First-principles data

ωB97M-V//ωB97X-D3(BJ) gives the gas-phase dissociative ionization e⁻ + AsMe → As + CH3⁺ + 2 e⁻ (remark: not checked against measurements) a thermodynamic threshold (T = 0 K) of 12.14 eV.

r2SCAN-D4//ωB97X-D3(BJ) gives the gas-phase dissociative electron attachment e⁻ + Mo(O)EtCl → Mo(O)Et + Cl⁻ (remark: not checked against measurements; a ground state's spin is unsure) a thermodynamic threshold (T = 0 K) of 0.99 eV.

r2SCAN-D4//ωB97X-D3(BJ) gives the gas-phase dissociative ionization e⁻ + AlMe(SMe) → AlMe + SMe⁺ + 2 e⁻ (remark: not checked against measurements) a thermodynamic threshold (T = 0 K) of 11.65 eV.

B2GP-PLYP-D3(BJ)//ωB97X-D3(BJ) gives F⁺ fragment ion production via e⁻ + FeF2 → FeF + F⁺ + 2e⁻ in the gas phase (remark: not checked against measurements; a ground state's spin is unsure) a thermodynamic threshold (T = 0 K) of 23.06 eV.